{"compound": "Ge2SbInTe5", "space_group": "P3m1", "system": "P3m1 order with 10% unlike pairs", "method": "rVV10", "formation enthalpy [eV per atom]": -0.14}
{"compound": "Na₂TaNbO₆", "space_group": "Pmm2", "method": "DFT-r2SCAN", "formation enthalpy [eV per atom]": -2.84}
{"compound": "CdMgSe2", "space_group": "P3m1", "method": "PBEsol+D3(BJ)", "formation enthalpy [eV per atom]": -0.80}
{"compound": "In2AlGaO6", "space_group": "P-6m2", "method": "DFT-PBEsol", "formation enthalpy [eV per atom]": -2.10}
{"compound": "W₂MoSi₆", "space_group": "I4/mmm", "method": "DFT (LDA)", "remark": "doubtful: it includes the strain energy of another functional's geometry", "formation enthalpy [eV per atom]": -0.48}
{"compound": "Co2In2Al", "space_group": "Cmce", "method": "DFT-PBE", "formation enthalpy [eV per atom]": -0.06}
{"compound": "nickel monoaluminide (NiAl)", "space_group": "Pnma", "method": "DFT-PBEsol", "formation enthalpy [eV per atom]": -0.58, "measured": "NiAl (β′, Pm-3m): formation enthalpy -118 kJ/mol (298 K)"}
{"compound": "Au₂PbP₂", "space_group": "Cmcm", "method": "PET-MAD-S 1.6 (machine-learned potential)", "formation enthalpy [eV per atom]": -0.17}
{"compound": "ordered Mo₀.₅W₀.₅O₃", "space_group": "P4mm", "method": "DFT-r2SCAN", "formation enthalpy [eV per atom]": -2.19}
{"compound": "W₂Mo₂SeTe₇", "space_group": "P3m1", "method": "DFT-r2SCAN", "remark": "doubtful: it includes the strain energy of another functional's geometry", "formation enthalpy [eV per atom]": -0.23}
{"compound": "W₂MoPd₃Si₃", "space_group": "I4mm", "method": "PET-MAD-S 1.6 (machine-learned potential)", "remark": "doubtful: it relaxed to a cell whose proportions differ from the given one's by over 8%", "formation enthalpy [eV per atom]": -0.06}
{"compound": "GaBNP", "space_group": "Pmn2₁", "method": "PET-MAD-S 1.6 (machine-learned potential)", "formation enthalpy [eV per atom]": -0.51}